Task: estimate the DFT-r2SCAN result for hexagonal ScMgIn in P6₃/mmc (remark: metallic, and in good metals electrons carry most of the heat).
Answer: Pugh's ratio B/G 1.58, compressional wave velocity 4.98 km/s, sound velocity vT (shear mode) 2.91 km/s, average speed of sound 3.23 km/s, θD 343 K and κph,min 0.76 W/m-K

Task: estimate the DFT-r2SCAN result for monoclinic WAl₃ in C2/m (remark: metallic, and in good metals electrons carry most of the heat).
Answer: Pugh's ratio B/G 1.42, compressional wave velocity 6.42 km/s, sound velocity vT (shear mode) 3.87 km/s, average speed of sound 4.28 km/s, θD 517 K and κph,min 1.3 W/m-K

Q: What does DFT-r2SCAN give for SrLa2WO7 in P21/c?
A: The Pugh's ratio B/G is 1.98, the compressional wave velocity is 5.02 km/s, the sound velocity vT (shear mode) is 2.75 km/s, the average speed of sound is 3.07 km/s, the θD is 377 K and the κph,min is 1.0 W/m-K.

Q: What does r2SCAN+rVV10 give for tetragonal HgCdTe₂ in I-42d?
A: The Pugh's ratio B/G is 3.19, the compressional wave velocity is 2.99 km/s, the sound velocity vT (shear mode) is 1.41 km/s, the average speed of sound is 1.58 km/s, the θD is 144 K and the κph,min is 0.30 W/m-K.